compound; space group; case; theory; electron work function [eV]; observed
trigonal Zn2IrSc3(10-12) surface; P-3m1, #164; -; r2SCAN; 3.42; -
rhombohedral Fe7Mn6(10-11) surface; R-3m, #166; -; r2SCAN; 4.01; -
monoclinic MoHfO4(110) surface; C2/m, #12; -; PBEsol; 4.71; -
AgSn4Se5; I4/m; (310) surface; r²SCAN+rVV10; 4.58; -
orthorhombic Ni5YB2(103) surface; Immm, #71; non-spin-polarized; r2SCAN; 4.38; -
tetragonal GaRhSc2(110) surface; P4/mmm, #123; -; r2SCAN; 3.92; -
tetragonal Ir2DySi2(001) surface; I4/mmm, #139; -; r2SCAN; 2.89; -
rhombohedral HfSc4N4(0001) surface; R-3m, #166; -; r2SCAN; 4.52; -
orthorhombic PtFe5(100) surface; Cmmm, #65; -; r2SCAN; 4.83; -
monoclinic Sc5SiTe5(101) surface; C2/m, #12; -; r²SCAN+rVV10; 4.06; -
orthorhombic AlMnEr(013) surface; Imma, #74; -; r2SCAN; 3.78; -
monoclinic IrLa4O7(20-3) surface; C2/m, #12; -; r2SCAN; 3.57; -
orthorhombic W5Nb(100) surface; Cmmm, #65; -; r²SCAN+rVV10; 4.85; -
tetragonal Al2Hf3(221) surface; P4_2/mnm, #136; -; r2SCAN; 3.86; -
orthorhombic ZnAu2Mg3(100) surface; Cmmm, #65; -; r2SCAN; 3.95; -
hcp Hf(11-20) surface; -; -; r2SCAN; 3.11; Hf (hcp, P63/mmc): work function = 3.9 eV (photoemission)
NbNi3; Pmmn; (100) surface, no spin; r2SCAN; 4.78; -
tetragonal TaTi2Ge2(111) surface; P4/mbm, #127; -; r2SCAN; 4.32; -
monoclinic Ba3O2Br(100) surface; P2_1/m, #11; -; r2SCAN; 2.74; -
orthorhombic Ra2Ge(010) surface; Pnma, #62; -; r2SCAN; 2.16; -
orthorhombic Fe5B2(061) surface; Cmmm, #65; -; r²SCAN+rVV10; 4.90; -
cubic AlMoFe2(311) surface; Fm-3m, #225; -; r2SCAN; 4.06; -
hexagonal GaInPd2(10-13) surface; P6_3/mmc, #194; -; r2SCAN; 4.51; -
tetragonal Pd2Zr(001) surface; I4/mmm, #139; -; r²SCAN+rVV10; 4.59; -
orthorhombic CuRu4Ta3(111) surface; Pmmm, #47; -; r2SCAN; 4.41; -
tetragonal LaB2C2(101) surface; P4/mbm, #127; -; r2SCAN; 2.58; -
cubic InPd(111) surface; Pm-3m, #221; -; r2SCAN; 4.43; -
orthorhombic ZnPtSr(100) surface; Pnma, #62; -; r2SCAN; 2.27; -
rock-salt HoSe; Fm-3m; (100) surface; r2SCAN; 2.75; -
monoclinic W4Ti(510) surface; C2/m, #12; -; r2SCAN; 4.74; -
Ti4C3O; R-3m; (0001) surface; r2SCAN; 4.45; -
Sc2BiTe; R-3m; (10-14) surface; r2SCAN; 3.50; -